[RPBE] substitutional Cl on Si sites at the (101) twin boundary of MnP-type NiSi, one solute atom per 1.01 nm² (remark: not checked against measurements): segregation energy at the most stable site, relative to a substitutional site in bulk NiSi (negative = favorable segregation) = -0.56 eV